{"compound": "interstitial H in amorphous In-Ga-Zn oxide (In:Ga:Zn = 4:1:1)", "system": "mean over O sites bonded to 3 In + 1 Zn", "method": "r²SCAN", "remark": "a learned potential made the glass; not checked against measurements", "site energy relative to the O-site mean in charge state +1 [eV]": 0.08}